Calculated properties

Crystal	Space group	Method	Remark	Result
K₂Na₃Pb intermetallic	R3̄m	r2SCAN meta-GGA	-	average Bader volume per K atom 30.2 Å3; average Bader volume per Na atom 23.2 Å3; average Bader volume per Pb atom 109.1 Å3
potassium nickel indium fluoride (KNiInF₆)	P3̄1c	r²SCAN+U	-	ΘCW -0.38 K
Ca₈Pd₅Pt intermetallic	I4̄	r2SCAN meta-GGA	-	n(Pd 4d) per atom summed over filled states 9.7; mean energy of the filled palladium 4d states measured from the Fermi level -2.81 eV; n(Pt 5d) per atom summed over filled states 9.6; mean energy of the filled platinum 5d states measured from the Fermi level -2.93 eV
FeRuSb4	P2/m	r2SCAN meta-GGA	-	largest spin magnetic moment in an atom-centered sphere 1.68 μ_B
LaCo₃ intermetallic	Pmmn	r2SCAN meta-GGA	-	average Bader volume per La atom 23.8 Å3; average Bader volume per Co atom 16.1 Å3
CaTiPt₂Al intermetallic	I4̄m2	r2SCAN meta-GGA	-	C_abs/V of a small sphere in water (400–700 nm) 16 μm²/μm³; C_abs/V of a small sphere in water (700–1350 nm) 6.9 μm²/μm³
YBi(PO4)2	I-4m2	r²SCAN+SOC	-	energy separation of the spin-split valence bands 0.00 meV; magnitude of the conduction-band spin splitting 100 meV
Au₂GeP₂	C2/m	r2SCAN meta-GGA	-	elastic tensor component C44 17.8 GPa; elastic tensor component C55 40.6 GPa; elastic tensor component C66 13.6 GPa; elastic tensor component C15 -19.9 GPa; elastic tensor component C25 -7.3 GPa; elastic tensor component C35 4.3 GPa
BaAu₂In intermetallic	Pnma	r2SCAN meta-GGA	-	volume per atom 26.9 A^3/atom
ZrNb₂Ir intermetallic	F4̄3m	r2SCAN meta-GGA	-	formation energy -0.42 eV/atom
Mg₂In₂Bi₃ intermetallic	P1̄	r²SCAN+rVV10	-	elastic tensor component C24 -9.7 GPa; elastic tensor component C25 4.6 GPa; elastic tensor component C26 8.3 GPa; elastic tensor component C34 -8.7 GPa; elastic tensor component C35 4.6 GPa; elastic tensor component C36 4.3 GPa
CuHgSBr	Pbam	r2SCAN meta-GGA	-	n-type DOS effective mass 0.26 m0; conduction-band effective DOS at 300 K 3.2e+18 per cm³; ΔE to next CB 0.71 eV; hole effective mass 1.5 m0; hole DOS mass mdh 4.1 m0; VB effective density of states at 300 K 2.1e+20 per cm³
Cu6Zn6In	Immm	r2SCAN meta-GGA	-	ρλ along the worst axis 18.5 ×10⁻¹⁶ Ω m²
YZr₂Ni₉ intermetallic	P4/mmm	r2SCAN meta-GGA	-	ρλ along the worst axis 33.1 ×10⁻¹⁶ Ω m²
YPtGa₅ intermetallic	P4/mmm	r2SCAN meta-GGA	-	Im ε_inter at ħω = 0.5 eV 50; Im ε_inter at ħω = 0.75 eV 32; Im ε_inter at ħω = 1 eV 22; Im ε_inter at ħω = 1.25 eV 21; Im ε_inter at ħω = 1.5 eV 22; Im ε_inter at ħω = 2 eV 23
CoIr4	R-3m	r2SCAN meta-GGA	-	saturation magnetisation μ_0M_s 0.37 T; spin polarisation at the Fermi level -18 %
PbCu₆O₂(SeO₃)₂Cl₅	C2/m	r²SCAN+U+rVV10	-	net magnetization 0.00 μB per atom
CaYSbO	P4/nmm	r2SCAN meta-GGA	metallic, and in good metals electrons carry most of the heat	B/G 2.00; vl 4.96 km s⁻¹; shear sound velocity 2.72 km s⁻¹; mean acoustic wave velocity 3.03 km s⁻¹; Debye temperature θD 320 K; κ_min 0.73 W/m-K
AuCrGeS₃	Cmcm	HSE06 hybrid DFT	-	calculated smallest direct band-gap energy Eg,dir 1.17 eV
K4Sr2TiP4	Cc	r²SCAN+rVV10	-	average Bader volume per K atom 23.2 Å3; average Bader volume per Sr atom 21.4 Å3; average Bader volume per Ti atom 11.2 Å3; average Bader volume per P atom 43.3 Å3
CdGeO3 ilmenite	R-3	r2SCAN meta-GGA	-	splitting of the top two valence bands 0.00 eV
strontium scandium selenide (SrSc₂Se₄)	Pnma	r²SCAN+rVV10	-	volume per atom 24.5 A^3/atom
strontium gold gallium silicide (SrAu₄Ga₈Si)	P4mm	r2SCAN meta-GGA	-	L* (CIELAB colour) 82; color coordinate a* 0.00; CIELAB b* -4; C*ab 4
Y₆NSe₃S₂	C2/m	r2SCAN meta-GGA	-	n(S 3p) per atom summed over filled states 4.6; mean energy of the filled sulfur 3p states measured from the Fermi level -5.67 eV